DFT results

Ag$_{2}$MgSnTe$_{4}$ (I$\bar{4}$, #82), temperature: 900, carriers: electrons, doping: 19 by r2SCAN => AMSET electron mobility along the second-best axis at 900 K 48 cm²/(V s), relative contribution of polar optical phonons to electron scattering in the pure crystal at 900 K 83 %, 1/τ$_{POP}$ (electrons, pure crystal, 900 K) 78.6 per ps, μ$_{e}$ (n = 10¹⁹ cm⁻³, 900 K, AMSET) 35 cm²/(V s), electrical conductivity at an electron concentration of 10¹⁹ cm⁻³ and 900 K (AMSET) 56 S/cm, n-type PF_max at 900 K (AMSET, best axis) 12.1 μW/(cm K²)